formula  system  theory  remark  result
gaseous WHCl  name: chlorohydridotungsten  binary-encounter-Bethe (BEB) theory on G0W0 levels//ωB97X-D3(BJ)  not checked against measurements  total electron-impact ionization cross section at 10 eV 0.408 Å²; total electron-impact ionization cross section at 12 eV 1.14 Å²; total electron-impact ionization cross section at 15 eV 3.00 Å²; total electron-impact ionization cross section at 20 eV 5.61 Å²; total electron-impact ionization cross section at 30 eV 8.54 Å²; total electron-impact ionization cross section at 50 eV 10.3 Å²
gaseous VS2  name: vanadium disulfide  binary-encounter-Bethe (BEB) theory on G0W0 levels//ωB97X-D3(BJ)  not checked against measurements  total electron-impact ionization cross section at 10 eV 0.251 Å²; total electron-impact ionization cross section at 12 eV 1.65 Å²; total electron-impact ionization cross section at 15 eV 3.90 Å²; total electron-impact ionization cross section at 20 eV 6.66 Å²; total electron-impact ionization cross section at 30 eV 10.1 Å²; total electron-impact ionization cross section at 50 eV 12.2 Å²
gaseous IrI(CO)3  name: tricarbonyliodoiridium  binary-encounter-Bethe (BEB) theory on G0W0 levels//ωB97X-D3(BJ)  not checked against measurements  total electron-impact ionization cross section at 10 eV 0.607 Å²; total electron-impact ionization cross section at 12 eV 2.24 Å²; total electron-impact ionization cross section at 15 eV 4.81 Å²; total electron-impact ionization cross section at 20 eV 8.73 Å²; total electron-impact ionization cross section at 30 eV 14.8 Å²; total electron-impact ionization cross section at 50 eV 19.5 Å²
gaseous AsHBr  name: bromohydridoarsenic  binary-encounter-Bethe (BEB) theory on G0W0 levels//ωB97X-D3(BJ)  not checked against measurements  total electron-impact ionization cross section at 10 eV 0.135 Å²; total electron-impact ionization cross section at 12 eV 0.729 Å²; total electron-impact ionization cross section at 15 eV 2.41 Å²; total electron-impact ionization cross section at 20 eV 4.72 Å²; total electron-impact ionization cross section at 30 eV 7.46 Å²; total electron-impact ionization cross section at 50 eV 9.02 Å²
gaseous PbI2  name: lead diiodide  binary-encounter-Bethe (BEB) theory on G0W0 levels//ωB97X-D3(BJ)  not checked against measurements; too low, as an outer core shell is left out  total electron-impact ionization cross section at 10 eV 0.524 Å²; total electron-impact ionization cross section at 12 eV 2.94 Å²; total electron-impact ionization cross section at 15 eV 6.40 Å²; total electron-impact ionization cross section at 20 eV 10.5 Å²; total electron-impact ionization cross section at 30 eV 14.8 Å²; total electron-impact ionization cross section at 50 eV 16.6 Å²
gaseous TiBr3  name: titanium tribromide  binary-encounter-Bethe (BEB) theory on Hartree-Fock orbitals with an ωB97M-V threshold  not checked against measurements; its ionization threshold is unsure  total electron-impact ionization cross section at 10 eV 0.0551 Å²; total electron-impact ionization cross section at 12 eV 0.274 Å²
gaseous Ti(SiH3)Cl3  name: trichloro(silyl)titanium  binary-encounter-Bethe (BEB) theory on G0W0 levels//ωB97X-D3(BJ)  not checked against measurements  total electron-impact ionization cross section at 10 eV 0.0172 Å²; total electron-impact ionization cross section at 12 eV 0.251 Å²; total electron-impact ionization cross section at 15 eV 2.65 Å²; total electron-impact ionization cross section at 20 eV 7.31 Å²; total electron-impact ionization cross section at 30 eV 13.3 Å²; total electron-impact ionization cross section at 50 eV 17.5 Å²
gaseous Zr(SiH3)(OMe)3  name: trimethoxo(silyl)zirconium  binary-encounter-Bethe (BEB) theory on G0W0 levels//ωB97X-D3(BJ)  not checked against measurements  total electron-impact ionization cross section at 10 eV 0.416 Å²; total electron-impact ionization cross section at 12 eV 1.56 Å²; total electron-impact ionization cross section at 15 eV 4.33 Å²; total electron-impact ionization cross section at 20 eV 9.73 Å²; total electron-impact ionization cross section at 30 eV 17.2 Å²; total electron-impact ionization cross section at 50 eV 23.1 Å²
gaseous MoH(CO)5  name: pentacarbonylhydridomolybdenum  binary-encounter-Bethe (BEB) theory on Hartree-Fock orbitals with an ωB97M-V threshold  not checked against measurements; its ionization threshold is unsure  total electron-impact ionization cross section at 10 eV 0.388 Å²
gaseous Pd(CO)4  name: tetracarbonylpalladium  binary-encounter-Bethe (BEB) theory on G0W0 levels//ωB97X-D3(BJ)  not checked against measurements  total electron-impact ionization cross section at 10 eV 0.327 Å²; total electron-impact ionization cross section at 12 eV 1.13 Å²; total electron-impact ionization cross section at 15 eV 2.35 Å²; total electron-impact ionization cross section at 20 eV 5.40 Å²; total electron-impact ionization cross section at 30 eV 10.9 Å²; total electron-impact ionization cross section at 50 eV 16.0 Å²
gaseous Ga(SMe)3  name: tris(methanethiolato)gallium  binary-encounter-Bethe (BEB) theory on G0W0 levels//ωB97X-D3(BJ)  not checked against measurements  total electron-impact ionization cross section at 10 eV 0.382 Å²; total electron-impact ionization cross section at 12 eV 2.12 Å²; total electron-impact ionization cross section at 15 eV 5.23 Å²; total electron-impact ionization cross section at 20 eV 11.0 Å²; total electron-impact ionization cross section at 30 eV 18.6 Å²; total electron-impact ionization cross section at 50 eV 23.9 Å²
gaseous Ni(CO)3  name: tricarbonylnickel  binary-encounter-Bethe (BEB) theory on Hartree-Fock orbitals with an ωB97M-V threshold  not checked against measurements; its ionization threshold is unsure  total electron-impact ionization cross section at 10 eV 0.0980 Å²; total electron-impact ionization cross section at 12 eV 0.365 Å²; total electron-impact ionization cross section at 15 eV 0.864 Å²
gaseous SnO  name: tin monoxide  binary-encounter-Bethe (BEB) theory on Hartree-Fock orbitals with an ωB97M-V threshold  not checked against measurements; its ionization threshold is unsure  total electron-impact ionization cross section at 10 eV 0.0344 Å²; total electron-impact ionization cross section at 12 eV 0.642 Å²; total electron-impact ionization cross section at 15 eV 1.59 Å²
gaseous GeH3(NEt2)  name: (diethylamino)germane  binary-encounter-Bethe (BEB) theory on G0W0 levels//ωB97X-D3(BJ)  not checked against measurements  total electron-impact ionization cross section at 10 eV 0.275 Å²; total electron-impact ionization cross section at 12 eV 0.652 Å²; total electron-impact ionization cross section at 15 eV 2.70 Å²; total electron-impact ionization cross section at 20 eV 7.08 Å²; total electron-impact ionization cross section at 30 eV 13.4 Å²; total electron-impact ionization cross section at 50 eV 18.2 Å²
gaseous RuH2F  name: fluorodihydridoruthenium  binary-encounter-Bethe (BEB) theory on Hartree-Fock orbitals with an ωB97M-V threshold  not checked against measurements; a species has a lower, rearranged form  total electron-impact ionization cross section at 10 eV 0.0235 Å²; total electron-impact ionization cross section at 12 eV 0.128 Å²; total electron-impact ionization cross section at 15 eV 0.755 Å²; total electron-impact ionization cross section at 20 eV 2.22 Å²
gaseous WCl2Br2  name: dibromodichlorotungsten  binary-encounter-Bethe (BEB) theory on G0W0 levels//ωB97X-D3(BJ)  not checked against measurements  total electron-impact ionization cross section at 10 eV 0.308 Å²; total electron-impact ionization cross section at 12 eV 0.913 Å²; total electron-impact ionization cross section at 15 eV 3.91 Å²; total electron-impact ionization cross section at 20 eV 9.18 Å²; total electron-impact ionization cross section at 30 eV 15.5 Å²; total electron-impact ionization cross section at 50 eV 19.9 Å²
gaseous SnOI  name: iodooxotin  binary-encounter-Bethe (BEB) theory on G0W0 levels//ωB97X-D3(BJ)  not checked against measurements  total electron-impact ionization cross section at 10 eV 0.0692 Å²; total electron-impact ionization cross section at 12 eV 1.20 Å²; total electron-impact ionization cross section at 15 eV 3.20 Å²; total electron-impact ionization cross section at 20 eV 5.96 Å²; total electron-impact ionization cross section at 30 eV 9.14 Å²; total electron-impact ionization cross section at 50 eV 11.0 Å²
gaseous GaBr3(NCMe)  name: (acetonitrile)tribromogallium  binary-encounter-Bethe (BEB) theory on G0W0 levels//ωB97X-D3(BJ)  not checked against measurements  total electron-impact ionization cross section at 10 eV 0.0111 Å²; total electron-impact ionization cross section at 12 eV 1.73 Å²; total electron-impact ionization cross section at 15 eV 5.22 Å²; total electron-impact ionization cross section at 20 eV 10.4 Å²; total electron-impact ionization cross section at 30 eV 17.0 Å²; total electron-impact ionization cross section at 50 eV 21.7 Å²